Calculated properties

ZrPo [P63/mmc] was studied in DFT (PBEsol), where its frequency of the lowest Γ-point optical mode (negative values denote imaginary frequencies) equals 79.04 cm^-1. Within r2SCAN+D3(BJ), Se4TaTe2Ti2 [P3m1, No. 156] (ε_biax = +2% in the (0001) plane) is found to have a strain energy Es of 8.745 meV atom⁻¹ and an average in-plane normal stress (+ tensile, − compressive) of 2.819 GPa. Within DFT (PBEsol), CoPdNi [Imm2] (+0.8% biaxial strain in the (001) plane) is found to have a lattice parameter a of 2.610 Å, a lattice parameter b of 3.566 Å, a cell length c of 7.743 Å, a crystal density of 10.32 g/cm3, a mean nearest-neighbour distance of 2.513 Å and a smallest first-neighbour distance of cobalt of 2.507 Å. Within DFT (PBEsol), Pb2ZnSnS4 [Pmm2] is found to have an E_f of -0.46 eV atom⁻¹. AsEuRu [P4/nmm, No. 129] was studied in r2SCAN+D3(BJ) (remark: without LO-TO splitting), where its highest optical phonon frequency at Γ equals 257 cm^-1. Au4Ni2TaV [C222, No. 21] was studied in PET-OMat-S (machine-learned potential) (remark: without LO-TO splitting), where its highest optical phonon frequency at Γ equals 202 cm^-1. Within hybrid DFT (HSE06), Ir3Se2Te4 [C2/m, No. 12] is found to have a DOS near EF (about ±0.2 eV) of 0.146 states/eV per atom. Within HSEsol, a two-dimensional structure of C3NH5Br (remark: without LO-TO splitting) is found to have a highest optical phonon frequency at Γ of 3206 cm^-1. CaCu4Sb2 [P4_2/mnm, No. 136] was studied in DFT (r2SCAN), where its crystal density equals 7.035 g/cm3, its mean nearest-neighbour distance equals 2.652 Å, its lattice parameter a equals 7.840 Å, its cell length c equals 4.130 Å and its ⟨d⟩ from the Sb site to its 6 NNs equals 2.647 Å. Within DFT (r2SCAN), Si3Ti2Zr3 [Cmcm, No. 63] (ε_biax = +0.5% in the (100) plane) is found to have a mean atomic volume of 18.0 Å³ per atom. face-centered cubic argon (at 1.5 GPa) was studied in HSE06+D3, where its electron effective mass equals 0.53 m_0. Experiment gives Ar (solid, Fm-3m) at ambient pressure an electron mass of 0.5 m_e (from Wannier series of Xe impurity, impurity exciton spectra). Within DFT (r2SCAN), BaHfO6Sc2 [P4/mmm, No. 123] is found to have an electron effective mass of 0.65 m_0. BaFGaMg2O4 [I4/mcm, No. 140] was studied in SevenNet-l3i5+D3(BJ) (machine-learned potential), where its frequency of the lowest Γ-point optical mode (negative values denote imaginary frequencies) equals -135.2 cm^-1. Cd4HgO5 [I4/m, No. 87] was studied in SevenNet-0 (machine-learned potential) (remark: without LO-TO splitting), where its highest optical phonon frequency at Γ equals 342 cm^-1. Within DFT (PBEsol), InIr7 [Fm-3m, No. 225] (remark: without LO-TO splitting) is found to have a highest optical phonon frequency at Γ of 234 cm^-1. Within MACE-MPA-0 (machine-learned potential), Au2LuSn [Fm-3m, No. 225] is found to have a mean atomic volume of 21.2 Å³ per atom.